| Crystal | Method | Remark | Energy of the most strongly bound site measured from the adatom state on the pristine sheet [eV] |
|---|---|---|---|
| lone Re adatom on a suspended 1H-MoS$_2$ sheet, one layer thick, with a 21.8° tilt boundary of pentagons and heptagons with Mo-Mo bonds | rev-vdW-DF2 on r²SCAN+rVV10 geometries | the same calculation in r2SCAN+rVV10 missed its lab check | -4.42 |
| one Re atom on free-standing monolayer h-BN with a six-atom hole (one ring) whose 6 rim atoms each carry one H | rev-vdW-DF2 on r²SCAN+rVV10 geometries | the same calculation in r2SCAN+rVV10 missed its lab check; a lower state that displaces an atom of the sheet isn't counted | 0.10 |